Calculated properties

## hafnium zirconium gallium silicide (Hf2Zr2GaSi) (space group C2, monoclinic)
HSE06 results
longitudinal speed of sound in a polycrystal: 5.273 km/s
transverse speed of sound in a polycrystal: 3.177 km/s
elastic Debye temperature: 388.0 K

## Hf-Ti-Cu compound HfTi3Cu2 (space group P4mm, tetragonal), neutral Hf-on-Cu antisite (Hf_Cu) (13-fold site), calculated in a cell of 24 atoms
OFR2 results
density of states within about 0.4 eV of the Fermi level: 0.914 states/eV per atom